Calculated properties

chalcopyrite-type LiPN$_2$ (at p = 15 GPa) was studied in PBEsol+D3, where its calculated smallest direct gap equals 4.231 eV.